DFT results

delta-K3AlF6 was studied in r2SCAN0, where its average volume per atom equals 15.4 Å³/atom. ThTaN3 [Pnma, No. 62] was studied in r2SCAN+rVV10, where its rigidity modulus equals 142 GPa and its Young's modulus equals 361 GPa. Zr2CBr2 [R-3m] was studied in r2SCAN+rVV10, where its density ρ equals 5.86 g cm⁻³, its cohesive energy (E_coh) equals 5.99 eV atom⁻¹ and its total density of states (TDOS) at EF equals 0.23 per eV per atom. Within r2SCANh, Li6O2(O2) [P-3m1, No. 164] is found to have a calculated minimum vertical gap between the valence and conduction bands of 5.25 eV and a density ρ of 2.11 g cm⁻³. perovskite KMgH3 was studied in r²SCAN, where its E_form equals -0.36 eV atom⁻¹. Within GGA-PBE, KLuSe2 [R-3m, No. 166] is found to have an average volume per atom of 28.5 Å³/atom. Within GGA-PBE, MoRu5H2 [Cm, No. 8] is found to have an E_form of 0.00 eV atom⁻¹. Within r²SCAN, LuScB8 [Pmc2_1, No. 26] is found to have an average volume per atom of 9.6 Å³/atom.